Simulation summary

DD-RSH-CAM run on Ba2MgBi2 in Cmc21, orthorhombic, H at an interstitial site finished: (+1/−1) level relative to the valence band maximum = 0.33 eV, (+1/−1) level's depth below the conduction band minimum = 0.73 eV
r2SCAN run on CaZr0.625Sn0.375O3 in Pnma, orthorhombic, random alloy finished: mixing energy = -3.2 meV/atom, mixing enthalpy interaction parameter = -0.068 eV per shared site, mass density = 4.96 g/cm3, unit-cell volume increase over the Vegard value = 0.1 %
HSE06 run on half-Heusler ScPtSb in F-43m, cubic, Sn substitutional on Sb finished: acceptor ionization energy (0/−1) = 0.02 eV, (0/−1) level's depth below the conduction band minimum = 0.92 eV
r²SCAN with HSE06 band edges run on PbTi2O6 in C2/m, monoclinic, missing Ti atom finished: number of unpaired electrons per defect of charge -2 = 0.00
r2SCAN run on GaSb0.067N0.933 in F-43m, cubic, random alloy finished: E_f = -0.46 eV atom⁻¹
r²SCAN with HSE06 band edges run on Sr5CaAl2O8F2 in Fmm2, orthorhombic, missing Al atom, in the growth that favours it most finished: E_f(q = -3, E_F = E_VBM) = 9.96 eV
r2SCAN run on silicon, pair made of substitutional Sb and substitutional B finished: association energy (positive if bound) for B_Si′ + Sb_Si^{•} -> (B_Si-Sb_Si)^{×} = 0.56 eV
r²SCAN with HSE06 band edges run on Al7BN8 in Cm, Si on Al's site, site 2a at 0.52 0 0.0, in the growth that favours it most finished: formation energy for E_F in the middle of the band gap = -0.65 eV
r²SCAN with HSE06 band edges run on beta-strontium cyanamide, Li substitutional on Sr (remark: further charges may be stable) finished: PL FWHM (300 K, electron capture, initial charge 0) = 0.56 eV
r²SCAN+rVV10 with HSE06 band edges run on rock-salt strontium telluride in Fm-3m, cubic, Li substitutional on Sr (remark: further charges may be stable) finished: PL FWHM (300 K, electron capture, initial charge 0) = 0.29 eV
r²SCAN+rVV10 run on Cu2MgSiTe4(110) slab in I-42m, tetragonal, terminated by half a plane of Cu over Te, from the bulk band edges finished: electron affinity χ = 4.22 eV
r²SCAN with HSE06 band edges run on B3 zinc oxide, Cr substitutional on Zn (remark: further charges may be stable) finished: emission bandwidth at 300 K for hole capture by a center of charge +1 = 0.65 eV
r2SCAN run on PrRu4Sb12 in Im-3, (211) surface, ending in Sb over PrRu2 and, on the other side, ending in Sb over Sb and Sb finished: average surface energy = 1.11 J/m2, mean tensile surface stress averaged over in-plane directions = 0.3 N/m
r2SCAN run on Ta4C3N in Pm-3m, cubic, dilute Al solute (remark: it replaces Ta; with a chemical potential of -1.38 eV for the replaced atom) finished: solution energy E_sol (elemental solute reference) = -0.57 eV
r²SCAN with HSE06 band edges run on orthorhombic MgB12C2, missing C atom (remark: further charges may be stable) finished: E_ZPL (hole capture, initial charge -1) = 1.65 eV, structural relaxation energy after a defect of charge -1 captures a hole = 0.30 eV, mean phonon energy ħω for hole capture at q = -1 = 77 meV, HR factor S, lower limit (h⁺ capture, charge state -1) = 3.9, classical NMP hole-capture barrier (initial charge state -1) = 1.52 eV, PL band maximum ħω_max for radiative capture of a VBM hole in charge state -1 = 1.35 eV
HSE06 run on gadolinium titanate(110) slab in Fd-3m, cubic, terminated by half a plane of GdTi over 2 O, from the bulk band edges finished: electron affinity χ = 2.46 eV
r2SCAN run on Lu3Cu4Si4 in Immm, (100) surface, ending in Lu3Cu4Si4 over Lu3Cu4Si4 finished: surface energy γ = 1.91 J/m2
r2SCAN run on Al3TiN4 in Pm-3m, dilute Co solute (remark: it replaces Al) finished: ΔH_sol at saturation = -1.24 eV, volume change = 1.7 Å³ per solute atom, impurity moment μ_imp = 1.9 μB
r²SCAN+rVV10 with HSE06 band edges run on Cu2In2Te3S in C2, In vacancy finished: number of unpaired electrons per defect of charge -1 = 0.00, number of unpaired electrons per defect of charge -2 = 1, number of unpaired electrons per defect of charge -3 = 0.00
r²SCAN with HSE06 band edges run on beryllium carbide in Fm-3m, cubic, vanadium substitutional on Be finished: number of unpaired electrons per defect of charge +3 = 0.00, number of unpaired electrons per defect of charge +2 = 1, number of unpaired electrons per defect of charge +1 = 2, number of unpaired electrons per defect of charge 0 = 3
r²SCAN+rVV10 run on In2AsP(100) slab in P-4m2, tetragonal, terminated by InP over InAs, from the bulk band edges finished: electron affinity χ = 4.65 eV
r²SCAN on a learned potential's paths run on C15 HfFe2, Fe diffusion via vacancies, path: the easiest finished: migration energy = 1.32 eV
HSE06 run on θ-Al2O3 in C2/m, Mg on Al's site next to N on O's site (remark: Mg_Al–N_O(+3) has rearranged away from the named sites; the host may rearrange around Mg_Al–N_O(+3)) finished: association energy (positive if bound) for Mg_Al^{×} + N_O^{•••} -> (Mg_Al-N_O)^{•••} = 1.40 eV
DD-RSH-CAM run on HfO2 in Pca21, Rh on Hf's site (remark: further charges may be stable) finished: emission bandwidth at 300 K for hole capture by a center of charge -2 = 0.77 eV